Computed values

Calculations on BaSiAs2 (I-42d) with DFT-HSE06 yield a calculated band gap of 1.22 eV.